First-principles data

We ran r2SCAN+rVV10 on a C atom (bonded to H and 2 C) of intact adsorbed acetylacetone (enol) on SiO2 (amorphous, dried, strained and exposed Si, free OH: 1.4/nm²) (adsorbed at an areal density of 0.69/nm²) (remark: one small patch, and a learned potential made the glass; the surface is metastable, as it has a lower form; at best metastable, as a reacted form is lower) and found that its length of the C–H bond is 1.08 Å, its shortest C–C bond length is 1.39 Å, its length of the longest carbon–carbon bond is 1.40 Å and its vertical offset Δz from the highest non-H atom of the pre-adsorption surface is 0.2 Å.